Computed values

## heavily bromine-doped β-Ga2O3 (C2/m) with dopants occupying 2.78% of the oxygen sites (1.6×10²¹ atoms/cm³), periodic array of neutral dopants, site beside 3 Ga (1 of them tetrahedral), at the undoped r2SCAN lattice, no spin-orbit coupling
HSE06 on r²SCAN geometries results
remark: this method missed its lab check; forms that distort the whole host were lower
optical band gap widening of the undoped host with the same number of electrons in the rigid-band model: 1.395 eV
optical effective mass for the same electron doping modeled by a rigid Fermi-level shift in the undoped host: 0.466 m_0
unscreened plasmon energy of the undoped host at matched electron density in the rigid-band approximation (RBA): 2.17 eV

## single N-for-O substitution in an amorphous oxide with cation composition In:Ga:Zn = 2:3:1, at an O site originally bonded to Ga at 1.86 Å, Zn at 2.05 Å, In at 2.10 Å, In at 2.30 Å, Fermi level at the conduction band minimum, against ½N2 and ½O2
r2SCAN meta-GGA results
remark: a learned potential made the glass; not checked against measurements, and a related check on crystals missed; one site in one model
formation energy at charge +1: 5.15 eV
formation energy at charge -1: 3.92 eV

## a-InGaZnO4 model prepared by cooling at 270 K/ps, O atom (bonded to 2 In and 1 Ga at 2.00 to 2.15 Å), defect-free, quenched sample 7
r2SCAN meta-GGA results
remark: such values missed their lab check; a learned potential made the glass
¹⁷O quadrupolar coupling constant C_Q: 5.28 MHz
electric-field-gradient (EFG) asymmetry η: 0.63

## reaction Zr(N(CH3)2)4* + H* → Zr(N(CH3)2)3* + HN(CH3)2* on Si-terminated ZrSi2(021) (axes c < a < b)
optB88-vdW//rev-vdW-DF2 results
remark: the same calculation in rev-vdW-DF2 missed its lab check; the saddle is only one stage's, and another may be higher; a much lower path may exist; DFT didn't follow the whole path
activation energy relative to the separately adsorbed reactants: 1.39 eV

## gas-phase dissociative ionization e⁻ + AsH2(iPr) → AsH(iPr) + H⁺ + 2 e⁻
CCSD(T)//ωB97X-D3(BJ) results
remark: not checked against measurements
thermodynamic energy threshold E_thr at 0 K: 16.70 eV

## dissociation of adsorbed C6H6 into adsorbed cyclo[CCHCHCHCHCH] and adsorbed H on Rh(111)
harmonic transition-state theory on rev-vdW-DF2 results
remark: this method missed its lab check on barriers
log10 k_fwd (s⁻¹) at 200 °C: 3.0
log10 k_fwd (s⁻¹) at 300 °C: 4.9
log10 k_fwd (s⁻¹) at 400 °C: 6.2
300 °C reverse rate constant per site at unit coverages, log10(k/s⁻¹): 9.0
log10 of the reactive sticking coefficient at 300 °C: 0.0

## bare Mo(110) slab, reaction Ru(tmm)(CO)3 → C7H5O3Ru* + H* (by C-H scission; Ru(tmm)(CO)3 = tricarbonyl(trimethylenemethane)ruthenium) at a full inhibitor layer of ethanol (bound by EtOH → C2H5O* + ½ H2; 5.9 per nm²), less one molecule per cell,, 1.54 nm² cell
optB88-vdW//r²SCAN+rVV10 results
remark: not checked against measurements; the inhibitors move aside, over an unknown barrier; the reference layer relaxed to a lower form
reaction energy with the products still adsorbed, referenced to the separated reactants: -0.20 eV

## rhombohedral trinickel diselenide (R32), r2SCAN structure
LAK + Boltzmann transport with a constant relaxation time results
remark: the same calculation in r2SCAN missed its lab check on Hall coefficients for a constant mean free path
ordinary Hall coefficient R_0 at 295 K in a weak field parallel to a (negative for electron-like carriers): -1.66 ×10⁻¹⁰ m³/C
low-field ordinary R_H (295 K, H ∥ c): -1.26 ×10⁻¹⁰ m³/C
ordinary Hall coefficient R_0 in the weak-field limit at 295 K, averaged over directions (negative for electron-like carriers): -1.53 ×10⁻¹⁰ m³/C

## aqueous conversion of [Fe(C2H7NO)(H2O)4]²⁺ (octahedral, quintet, ligand bound by 1 alcohol OH and 1 amine N, protonated at coordinated alcohol O) to [Fe(C2H7NO)(H2O)5]²⁺ (octahedral, quintet, ligand bound by 1 alcohol OH, protonated at coordinated alcohol O), balanced by liquid water; ligand, in any protonation state: ethanolamine
r²SCAN-D4/SMD//B3LYP-D4 with no outer waters results
remark: not checked against measurements
standard ΔG at 25 °C: 17.2 kJ/mol

## gas-phase dissociative electron attachment e⁻ + CH2CHO → CH2=C=O + H⁻, parent molecule: vinoxy radical
ωB97M-V//ωB97X-D3(BJ) results
remark: not checked against measurements
thermodynamic energy threshold E_thr at 0 K: 0.72 eV

## amorphous SiO2 with 4.1 OH/nm², reaction O-H* + Hf(OtBu)4 → O-Hf(OtBu)3* + tBuOH (Hf(OtBu)4 = tetrakis(tert-butoxo)hafnium) at a full inhibitor layer of trimethoxy(propyl)silane (bound by Si(nPr)(OMe)3 + H* → SiC5H13O2* + CH4O; 2.8 per nm²), less one molecule per cell,, 1.45 nm² cell
optB88-vdW//r²SCAN+rVV10 results
remark: not checked against measurements; crowded by its periodic images; one patch of a glass that a learned potential made; the slab has a lower form
activation energy E_a referenced to the adsorbed state: 1.65 eV

## a single Cu adatom on two layers of pseudomorphic Ag on W(110)
RPBE results
remark: the same calculation in r2SCAN+rVV10 missed its lab check on metal adatoms; the added element's arrangement is assumed
E_ad, free-atom reference (negative for exothermic adsorption): -2.141 eV

## Ru(Me-amd)2(CO)2 adsorbed on Ru(10-11), Me-amd: N,N'-dimethylacetamidinate
optB88-vdW//rev-vdW-DF2 results
remark: the same calculation in rev-vdW-DF2 missed its lab check on binding energies; some starts fell apart, so it may be short-lived
Gibbs free energy change on adsorption (harmonic) at 200 °C and 10 Pa: -3.22 eV
Gibbs free energy change on adsorption (harmonic) at 300 °C and 10 Pa: -2.79 eV
Gibbs free energy change on adsorption (harmonic) at 400 °C and 10 Pa: -2.36 eV

## polar Pca2₁ HfO2 containing Mn on 3.12% of cation sites together with compensating O-site vacancies on 1.56% of O sites, stress-free, one quasi-random Hf31MnO63 cell
r²SCAN+rVV10 results
remark: not checked against measurements
unit-cell dimension a: 5.227 Å
b-axis lattice parameter: 5.015 Å
c-axis lattice parameter: 5.056 Å

## zircon-type hafnium silicate, Ru interstitial
r²SCAN with HSE06 band edges results
remark: a lower state may be missing; less sure for a partly filled d or f shell; the host's gap may be too narrow
charge-state transition level (2-/0) referenced to the VBM: 5.08 eV
charge-state transition level (2-/0) under the CBM: 2.17 eV

## free-standing InSe monolayer with Ni at the Se site
rev-vdW-DF2 results
stable defect charge q (E_F = midgap): 0.00 e

## monoclinic hafnium oxide (P21/c), Ru interstitial, charge +3, spin 1/2, about Ci symmetry, nucleus: Hf with 7 O at 2.03 to 2.28 Å and 1 Ru at 2.58 Å, 2.58 Å from the atom with the most spin, mean of 2 alike
HSE06 hybrid DFT results
remark: hardly checked against measurements for such a metal; the isotropic part lacks core polarization
principal component of A(¹⁷⁷Hf) with the smallest absolute value: -3.08 MHz
¹⁷⁷Hf A-tensor eigenvalue of intermediate magnitude: -3.54 MHz
largest-magnitude principal value of the ¹⁷⁷Hf hyperfine tensor: -3.77 MHz

## monoclinic polymorph of ZrO2 (space group P21/c), clamped to the polar phase's (001) plane at +2% biaxial strain, in its own lowest orientation
DFT (PBEsol) results
remark: not checked against measurements
ΔE relative to the polar Pca2_1 film: -83.5 meV per formula unit

## rearranged configuration of a-Si3N4 with surface NH2 and NH after HF adsorption at 3.4 molecules/nm², removal of one surface atom as NH3(g), 1.16 nm² cell
rev-vdW-DF2//r²SCAN+rVV10 results
remark: not checked against measurements; a rebuilt layer, which a real surface needn't reach; an upper bound; one patch of a glass that a learned potential made
removal energy at the easiest site found, with any ligands taken from the surface: 1.36 eV

## polar orthorhombic (Pca21) ZrO2 with Ta on 12.5% of the cation sites and N on 6.25% of the anion sites, stress-free, one quasi-random Zr28Ta4O60N4 cell, uniform polarization reversal with the polar and spacer layers swapping roles
r²SCAN+rVV10 results
remark: the band's highest image may be no saddle; another path to the same state is lower
volume per cation at the transition state: 36.00 Å^3
calculated band gap E_g (at the transition state): 3.93 eV

## bare Cu(111), reaction SiH3(NiPr2) → SiH2(NiPr2)* + H* (SiH3(NiPr2) = (diisopropylamino)silane), 0.88 nm² cell, gas at 10 Pa
transition-state theory on rev-vdW-DF2//r²SCAN+rVV10 results
remark: this method missed its lab check on sticking probabilities; assumes that the H is carried off; no saddle was found
log10 of the net rate per site in s⁻¹ at 150 °C, ignoring competing reactions: 4.3
log10 of the net rate per site in s⁻¹ at 250 °C, ignoring competing reactions: 4.3
log10 of the net rate per site in s⁻¹ at 350 °C, ignoring competing reactions: 4.3
log10 of the net rate per site in s⁻¹ at 450 °C, ignoring competing reactions: 4.2

## model 2 of the a-SiO2/a-InGaZnO4 interface with a nearby O vacancy and added H, 0.5 Å into the amorphous InGaZnO4 from interface 2
r2SCAN meta-GGA results
remark: one site in one model; the defect moves or rebonds away from this site; a lower structure may be missing; the passivant doesn't stay bonded at the defect; includes a wider rearrangement of the stack; not checked against measurements
binding energy relative to interstitial H 5.0 Å into amorphous SiO2, bound positive, Fermi level at the amorphous InGaZnO4 valence band edge: -0.11 eV

## vapor-phase conversion of IrCl(CO)3 into IrH(OH)Cl(CO)3 via H2O oxidative addition
ωB97X-D3(BJ) results
first reactant's Hirshfeld charge on iridium: 0.00 e
d(O–H) of the reacting bond in the second reactant: 0.96 Å
O–H Mayer bond order in the second reactant (reacting bond): 1.00
Hirshfeld atomic charge q(O) in the second reactant: -0.33 e

## gaseous PtI, name: platinum monoiodide
binary-encounter-Bethe (BEB) theory on Hartree-Fock orbitals with an ωB97M-V threshold results
remark: not checked against measurements; its ionization threshold is unsure; Hartree-Fock's electronic state may differ from DFT's
maximum total EI cross section: 12.2 Å²
position of the maximum in the electron ionisation cross-section: 59 eV

## otherwise adsorbate-free Si(001)-(2×1), reaction PCl2* → PCl* + Cl* (decomposition of an adsorbed fragment; the group's Cl moves to a surface Si atom that is two bonds from its site, and its P atom bonds to a surface Si atom that is two bonds from its site) at the two atoms of one dimer (Si-PCl2 and Si-Cl), 2.36 nm² cell
rev-vdW-DF2//r²SCAN+rVV10 results
remark: r2SCAN+rVV10 missed its lab check on barriers; a bare dimer is flat rather than buckled in some state
barrier height: 0.18 eV
activation energy for the back reaction: 0.87 eV

## oxygen vacancy near the a-HfO2/a-InGaZn4O7 interface, 5.5 Å into the amorphous HfO2 from interface 2, total charge +2, reaction: H in the O vacancy + H on a nearby anion → the vacancy + H2
HISS results
remark: one path at one site in one model; the H2 is bound to the site; the reactants have a lower arrangement; not checked against measurements
ΔE_rxn: 1.47 eV

## product complex of the gas-phase oxygen transfer Ru(PhEt) + N2O → RuO(PhEt) + N2, triplet; PhEt: ethylbenzene
ωB97X-D3(BJ) (ωB97X-V for some structures) results
entropy relative to the separated reactants at 298 K and 1 bar: -131.5 J/(mol K)

## pristine β-Ga2O3(010), surface O atom (bonded to 2 Ga, and to Hf of the adsorbate; 0.1 Å above the adsorbate-free surface's top heavy atom) beside the adsorbed product of the step HfCl4 → HfCl3* + Cl*, coverage 0.73 per nm²
r²SCAN on r²SCAN+rVV10 geometries results
remark: the surface is metastable, as it has a lower form; the product may have lower forms
Bader atomic charge q(O) in the electronic ground state: -1.27 e
O Bader charge (core-hole state, incl. hole charge): -0.78 e

## wurtzite gallium nitride, complex formed by an O substitutional on N and the Ga vacancy, charge +1, spin 3/2, about Cs symmetry
r²SCAN on HSE06 geometries results
remark: a state with opposed spins is lower; the ground state is unsure
total net spin on gallium atoms: -0.04 electrons
total net spin on nitrogen atoms: 3.03 electrons
total net spin on oxygen atoms: 0.02 electrons

## vacant O site in amorphous Ga–Zn oxide (Ga:Zn = 1:5), 150-atom sample no. 3
HSE06 (relaxed in HSE06) results
remark: a learned potential made the glass; not checked against measurements
long-range diffusion barrier relative to the most stable site, q = +2: 1.73 eV

## AlF overlayer on the Al-terminated (110) face of γ-TiAl, 1.37 nm² cell
rev-vdW-DF2 results
work function Φ at 0.7 nm⁻²: 4.63 eV
mean net charge per adsorbate from Bader analysis, coverage 0.7 per nm²: -0.29 e
work function Φ at 2.2 nm⁻²: 5.25 eV
mean net charge per adsorbate from Bader analysis, coverage 2.2 per nm²: -0.27 e
work function Φ at 4.4 nm⁻²: 4.83 eV
work function Φ at 8.8 nm⁻²: 4.36 eV

## electron-impact dissociative attachment of SnHF2 gas forming SnF2 and H⁻
PBE0-D3(BJ)//ωB97X-D3(BJ) results
remark: not checked against measurements
thermodynamic energy threshold E_thr at 0 K: 0.24 eV